Compound & System & Functional & Remark & Result \\
\hline
amorphous In-Zn-O with In:Zn = 1:5 & O atom (bonded to 4 Zn at 1.93 to 2.00 Å), quenched, defect-free, sample ID 5 & LAK on r²SCAN geometries & such values missed their lab check; a learned potential made the glass & ¹⁷O quadrupole coupling constant (C_Q) -1.66 MHz \\
a-InGaZnO (In:Ga:Zn = 2:1:2) & O atom (bonded to 2 In and 1 Ga; 3.07 Å from the defect) at interstitial H (charge -1; as H on metal; nearest metals In at 1.8 Å, In at 2.0 Å, Zn at 2.4 Å, Zn at 2.7 Å and In at 3.2 Å) & HSE06 on r²SCAN geometries & such values missed their lab check; a learned potential made the glass; usually not the lowest form at this charge & ¹⁷O quadrupole coupling constant (C_Q) 4.41 MHz \\
a-InGaZnO (In:Ga:Zn = 4:1:1) & O atom (bonded to 2 In and 1 Ga; 3.98 Å from the defect) at an O vacancy holding one H (charge +1; as H on metal; the missing O was bonded to 4 In; nearest metals In at 2.1 Å, In at 2.2 Å, In at 2.3 Å, In at 2.8 Å and In at 3.8 Å) & LAK on r²SCAN geometries & such values missed their lab check; a learned potential made the glass & ¹⁷O quadrupole coupling constant (C_Q) 5.03 MHz \\
amorphous Ga-Zn-O with Ga:Zn = 1:1 & O atom (neighbours Ga at 1.83 Å (which has 4 O), Zn at 1.95 Å (4 O), Zn at 1.96 Å (4 O); 3.17 Å from the defect) at an O vacancy holding one H (charge -1; as H on metal; the missing O was bonded to 2 Ga and 1 Zn; nearest metals Ga at 1.8 Å, Ga at 1.8 Å, Zn at 2.4 Å, Zn at 3.0 Å and Zn at 3.3 Å) & HSE06 on r²SCAN geometries & such values missed their lab check; a learned potential made the glass; metals trap two of the electrons; the sign means little, as η is near 1 & ¹⁷O quadrupole coupling constant (C_Q) -2.49 MHz; EFG asymmetry parameter η 0.93 \\
amorphous In-Zn oxide (In:Zn = 1:3) & O atom (bonded to 2 In and 2 Zn; to 2 In and 1 Zn without the defect; 2.69 Å from the defect) at an O vacancy holding two H (charge +2; as one H on metal and a hydroxyl; the missing O was bonded to 3 In and 1 Zn; nearest metals Zn at 1.7 Å, In at 2.0 Å, In at 2.6 Å, In at 3.0 Å and In at 3.6 Å) & LAK on r²SCAN geometries & such values missed their lab check; a learned potential made the glass; the sign means little, as η is near 1 & ¹⁷O quadrupole coupling constant (C_Q) 2.32 MHz \\
amorphous In-Ga-Zn oxide (In:Ga:Zn = 5:1:6) & O atom (bonded to 1 In and 3 Zn; 3.60 Å from the defect) at interstitial H (charge -1; as a hydroxyl; nearest metals Zn at 2.3 Å, Zn at 2.4 Å, Zn at 2.5 Å, In at 2.5 Å and Zn at 2.8 Å) & r²SCAN & such values missed their lab check; a learned potential made the glass; it may ionize in a larger cell; metals trap two of the electrons, and in HSE06 such forms are almost never as stable as charge +1 & ¹⁷O quadrupole coupling constant (C_Q) 1.85 MHz; EFG asymmetry parameter η 0.86 \\
amorphous In-Ga-Zn oxide (In:Ga:Zn = 4:2:3) & O atom (bonded to 3 In and 1 Ga; to 2 In and 1 Ga without the defect; 3.74 Å from the defect) at an O vacancy holding one H (charge -1; as H on metal; the missing O was bonded to 2 In and 1 Ga; nearest metals In at 1.8 Å, In at 1.8 Å, Ga at 2.1 Å, In at 3.1 Å and Ga at 3.2 Å) & HSE06 on r²SCAN geometries & such values missed their lab check; a learned potential made the glass; it may ionize in a larger cell; metals trap two of the electrons, and in HSE06 such forms are almost never as stable as charge +1 & ¹⁷O quadrupole coupling constant (C_Q) 4.20 MHz \\
amorphous In-Zn-O with In:Zn = 5:1 & O atom (bonded to 3 In and 1 Zn; 3.33 Å from the defect) at an O vacancy holding two H (charge 0; as two H on metals; the missing O was bonded to 3 In; nearest metals In at 1.8 Å, In at 2.2 Å, In at 2.3 Å, In at 3.1 Å and In at 3.3 Å) & r²SCAN & such values missed their lab check; a learned potential made the glass; includes a lasting rearrangement of the glass & ¹⁷O quadrupole coupling constant (C_Q) 2.24 MHz; EFG asymmetry parameter η 0.49 \\
amorphous Ga-Zn-O with Ga:Zn = 5:1 & O atom (bonded to 2 Ga and 1 Zn; 3.53 Å from the defect) at interstitial H (charge +1; as a hydroxyl; nearest metals Ga at 2.5 Å, Ga at 2.5 Å, Ga at 2.8 Å, Zn at 3.1 Å and Zn at 3.3 Å) & LAK on r²SCAN geometries & such values missed their lab check; a learned potential made the glass & ¹⁷O quadrupole coupling constant (C_Q) 4.76 MHz \\
amorphous In-Ga-O with In:Ga = 3:1 & O atom (bonded to 2 In and 1 Ga; 2.84 Å from the defect) at an O vacancy holding one H (charge +1; as H on metal; the missing O was bonded to 2 In and 2 Ga; nearest metals Ga at 1.9 Å, In at 2.3 Å, Ga at 2.4 Å, In at 2.5 Å and Ga at 3.4 Å) & HSE06 on r²SCAN geometries & such values missed their lab check; a learned potential made the glass; the structure isn't a minimum in HSE06; includes a lasting rearrangement of the glass & ¹⁷O quadrupole coupling constant (C_Q) 5.51 MHz \\
amorphous In-Ga oxide (In:Ga = 1:1) & O atom (bonded to 2 In and 1 Ga; 2.86 Å from the defect) at an O vacancy holding one H (charge +1; as H on metal; the missing O was bonded to 2 In and 2 Ga; nearest metals Ga at 2.1 Å, In at 2.2 Å, Ga at 2.4 Å, In at 2.9 Å and In at 3.4 Å) & r²SCAN & such values missed their lab check; a learned potential made the glass; the structure isn't a minimum in HSE06; the sign means little, as η is near 1 & ¹⁷O quadrupole coupling constant (C_Q) 5.32 MHz; EFG asymmetry parameter η 0.91 \\
a-InGaZnO (In:Ga:Zn = 3:2:1) & O atom (bonded to 2 In and 2 Zn at 1.93 to 2.22 Å), quenched, defect-free, sample ID 4 & LAK on r²SCAN geometries & such values missed their lab check; a learned potential made the glass & ¹⁷O quadrupole coupling constant (C_Q) 2.40 MHz \\
a-InGaZnO (In:Ga:Zn = 1:1:2) & O atom (bonded to 2 Ga and 1 Zn; 2.63 Å from the defect) (the lower in coupling of 2 such) at an O vacancy with one H 3.7 Å away (charge -1; as H on metal; the missing O was bonded to 2 Ga and 1 Zn; the metals nearest to the vacant site are Zn at 1.4 Å, In at 1.9 Å, Zn at 2.3 Å, Ga at 3.0 Å and Zn at 3.3 Å) & r²SCAN & such values missed their lab check; a learned potential made the glass; metals trap two of the electrons, and in HSE06 such forms are almost never as stable as charge +1 & ¹⁷O quadrupole coupling constant (C_Q) 4.84 MHz; EFG asymmetry parameter η 0.13 \\
a-InGaZnO (In:Ga:Zn = 1:3:6) & O atom (bonded to 1 Ga and 3 Zn; 2.42 Å from the defect) at interstitial H (charge +1; as a hydroxyl; nearest metals Zn at 2.3 Å, Zn at 2.4 Å, Ga at 2.5 Å, Zn at 2.6 Å and Ga at 2.7 Å) & LAK on r²SCAN geometries & such values missed their lab check; a learned potential made the glass; the sign means little, as η is near 1 & ¹⁷O quadrupole coupling constant (C_Q) 2.65 MHz \\
Ga$_{2}$O$_{3}$ in the amorphous phase & O atom (bonded to 3 Ga; 2.49 Å from the defect) at an O vacancy holding one H (charge +1; as H on metal; the missing O was bonded to 3 Ga; nearest metals Ga at 1.8 Å, Ga at 2.1 Å, Ga at 2.4 Å, Ga at 3.2 Å and Ga at 3.5 Å) & HSE06 on r²SCAN geometries & such values missed their lab check; a learned potential made the glass & ¹⁷O quadrupole coupling constant (C_Q) 6.68 MHz \\
amorphous Ga-Zn-O with Ga:Zn = 1:5 & O atom (bonded to 1 Ga and 3 Zn at 1.93 to 2.05 Å), quenched, defect-free, sample ID 3 & LAK on r²SCAN geometries & such values missed their lab check; a learned potential made the glass & ¹⁷O quadrupole coupling constant (C_Q) -2.23 MHz \\
amorphous In-Ga-O with In:Ga = 2:1 & O atom (bonded to 1 In and 2 Ga; 2.55 Å from the defect) at an O vacancy holding one H (charge -1; as H on metal; the missing O was bonded to 4 In; nearest metals In at 2.1 Å, In at 2.2 Å, In at 2.3 Å, In at 2.4 Å and Ga at 2.7 Å) & r²SCAN & such values missed their lab check; a learned potential made the glass; it may ionize in a larger cell; metals trap two of the electrons, and in HSE06 such forms are almost never as stable as charge +1 & ¹⁷O quadrupole coupling constant (C_Q) 5.28 MHz; EFG asymmetry parameter η 0.28 \\
underdense amorphous InGaZnO$_{4}$ of density 5.53 g/cm³ & O atom (neighbours Ga at 1.82 Å (which has 4 O), Zn at 1.91 Å (3 O), Zn at 2.04 Å (5 O); 3.03 Å from the defect) at an O vacancy holding one H (charge -1; as H on metal; the missing O was bonded to 3 In and 1 Zn; nearest metals Zn at 2.1 Å, In at 2.3 Å, In at 2.5 Å, In at 2.5 Å and In at 2.8 Å) & LAK on r²SCAN geometries & such values missed their lab check; a learned potential made the glass; it may ionize in a larger cell; metals trap two of the electrons, and in HSE06 such forms are almost never as stable as charge +1; the sign means little, as η is near 1 & ¹⁷O quadrupole coupling constant (C_Q) 4.24 MHz; EFG asymmetry parameter η 0.94 \\
amorphous In-Ga-O with In:Ga = 1:5 & O atom (bonded to 1 In and 2 Ga; 3.66 Å from the defect) at an O vacancy holding two H (charge +2; as one H on metal and a hydroxyl; the missing O was bonded to 1 In and 2 Ga; nearest metals Ga at 1.8 Å, Ga at 1.9 Å, In at 2.3 Å, Ga at 3.1 Å and Ga at 3.3 Å) & HSE06 on r²SCAN geometries & such values missed their lab check; a learned potential made the glass & ¹⁷O quadrupole coupling constant (C_Q) 5.83 MHz \\
amorphous In-Ga-Zn oxide (In:Ga:Zn = 2:3:1) & O atom (bonded to 2 In, 1 Ga and 1 Zn at 1.97 to 2.21 Å), defect-free, quenched sample 3 & r²SCAN with semicore states & such values missed their lab check; a learned potential made the glass; the sign means little, as η is near 1 & ¹⁷O quadrupole coupling constant (C_Q) -1.82 MHz \\
amorphous In-Ga oxide (In:Ga = 1:2) & O atom (bonded to 3 Ga at 1.86 to 2.00 Å), defect-free, quenched sample 5 & r²SCAN with semicore states & such values missed their lab check; a learned potential made the glass & ¹⁷O quadrupole coupling constant (C_Q) 4.15 MHz \\
amorphous In-Zn-O with In:Zn = 1:1 & O atom (bonded to 1 In and 2 Zn; 2.91 Å from the defect) at interstitial H (charge +1; as a hydroxyl; nearest metals In at 2.6 Å, In at 2.7 Å, In at 2.8 Å, Zn at 3.0 Å and In at 3.1 Å) & LAK on r²SCAN geometries & such values missed their lab check; a learned potential made the glass & ¹⁷O quadrupole coupling constant (C_Q) 4.02 MHz \\
amorphous Ga-Zn-O with Ga:Zn = 1:2 & O atom (bonded to 1 Ga and 2 Zn; to 2 Ga and 1 Zn without the defect; 3.71 Å from the defect) at interstitial H (charge -1; as a hydroxyl; nearest metals Zn at 2.3 Å, Zn at 2.4 Å, Zn at 2.4 Å, Zn at 2.7 Å and Ga at 2.9 Å) & HSE06 on r²SCAN geometries & such values missed their lab check; a learned potential made the glass; it may ionize in a larger cell; metals trap two of the electrons, and in HSE06 such forms are almost never as stable as charge +1; includes a lasting rearrangement of the glass & ¹⁷O quadrupole coupling constant (C_Q) 4.86 MHz \\
a-InGaZnO (In:Ga:Zn = 3:1:1) & O atom (bonded to 1 In, 1 Ga and 1 Zn; 2.58 Å from the defect) at interstitial H (charge -1; as H on metal; nearest metals In at 1.9 Å, In at 2.0 Å, Zn at 2.7 Å, Ga at 2.9 Å and In at 3.4 Å) & LAK on r²SCAN geometries & such values missed their lab check; a learned potential made the glass; usually not the lowest form at this charge & ¹⁷O quadrupole coupling constant (C_Q) 5.08 MHz \\